{"compound": "ordered Sr0.5Ca0.5Au", "space_group": "Amm2, No. 38", "method": "r2SCAN meta-GGA", "ΔEf [eV per atom]": -0.8}
{"compound": "CdMgPt2Al", "space_group": "I-4m2", "method": "r2SCAN meta-GGA", "ρ_calc [g/cm3]": 10.19, "nearest-neighbor distance averaged over all atoms [Å]": 2.651, "lattice constant a [Å]": 3.912, "c [Å]": 11.79, "average distance from the Cd site to its 16 nearest neighbors [Å]": 3.300}